## orthorhombic Ta5Ru6Cu(001) surface (space group Immm), 6.6 Å film
vdW-DF2 results
density of states within about 0.2 eV of the Fermi energy: 0.921 states/eV per atom

## monoclinic In2GaAl5N8 (space group Cm), neutral V(N) (site 6 of 8), 32-atom cell, from the pure elements
r2SCAN meta-GGA results
defect formation energy: 5.4 eV

## cubic ZrNiBi (space group F-43m), Pt(Ni), 1 in 8
AM05 results
remark: doubtful: it includes the strain energy of another functional's geometry
ΔE_sub: -0.5 eV

## monoclinic MgCd2Se3(100) surface (space group C2/m), 11.8 Å film
HSE06 hybrid DFT results
calculated minimum direct band gap: 1.553 eV